Simulation summary

cubic indium(III) phosphide [F-43m, #216], Ru-for-In substitution, defects of charge +1 at 1×10²⁰ cm⁻³, 300 K, single-mode relaxation time approximation, no scattering by free electrons or holes; HSE06 (partly with r2SCAN force constants) + T-matrix and Boltzmann transport (remark: the same calculation in r2SCAN missed its lab check on dopants that give free carriers; the defect's scattering is probably a little low; from a small supercell, whose images affect the defect strongly); frequency below which phonons contribute 50% of κ_L 1.3 THz; phonon mean free path at 50% cumulative thermal conductivity 740 nm
a-In–Ga–Zn–O with cation ratio In:Ga:Zn = 1:2:1, O atom (neighbours Ga at 1.83 Å (which has 3 O), Ga at 1.90 Å (4 O), Zn at 2.04 Å (4 O); 2.46 Å from the defect) at an O vacancy holding two H (charge 0; as two H on metals; the missing O was bonded to 1 In, 2 Ga and 1 Zn; nearest metals Ga at 1.8 Å, Ga at 2.1 Å, In at 2.1 Å, Zn at 2.6 Å and Zn at 3.6 Å); r2SCAN ΔSCF (remark: not checked against measurements; a learned potential made the glass); oxygen 1s core-level binding energy minus its mean value in the film without defects -0.45 eV